DFT results

amorphous SiO2 with 4.1 OH per nm², band of the O-H stretch of OH bonded to Si (2 modes per cell) at the reacting site before the step O-H* + SiH3(NiPr2) → O-SiH3* + HNiPr2, 1.5 nm² cell; r²SCAN+rVV10 (remark: such values missed their lab check in r2SCAN+rVV10; one small patch, and a learned potential made the glass); intensity-weighted harmonic frequency ΣI_iω_i/ΣI_i 3847 cm^-1; anharmonicity-corrected wavenumber (Morse model) 3663 cm^-1; harmonic band position after H → D exchange 2802 cm^-1
otherwise clean Si(001)-2×1, band of the rock of SiH2 bonded to Ge and Si (mixed with the motion of the slab's own bonds; one mode per cell) at the reacting site before the step SiH2* → SiH* + H* (bridging neighbouring atoms of two dimers in one row (Si and Ge)), 2.4 nm² cell; GGA-PBEsol; band position (harmonic approximation) 384 cm^-1
monoclinic HfO2 (P21/c), Nb on Hf's site next to interstitial N, charge +4, C1 symmetry, local vibrational mode: the highest of 2; HSE06 at r²SCAN's lattice (remark: its lab check passed, but had no case like this); harmonic wavenumber ν̃ 1060 cm^-1
beta-silicon nitride, P incorporated on the Si sublattice neighboring B incorporated on the Si sublattice, charge 0, C1 symmetry, local vibrational mode: the 3rd highest of 6, mostly of atoms other than the defect's P and B, in a phonon gap; RPBE at r²SCAN's lattice (remark: its lab check passed, but had no case like this); harmonic wavenumber ν̃ 813 cm^-1